HSE06 on r2SCAN geometries predicts that a Ga atom (bonded to 4 O; 3.63 Å from the defect) at an O vacancy (charge 0; the missing O was bonded to 1 In and 2 Ga; nearest metals Ga at 1.7 Å, In at 1.9 Å, Ga at 2.4 Å, In at 3.3 Å and Ga at 3.4 Å) in amorphous InGaZnO4 (cooled at 3 K/ps) (remark: such values missed their lab check; a learned potential made the glass) has a ⁷¹Ga C_Q of 18.5 MHz.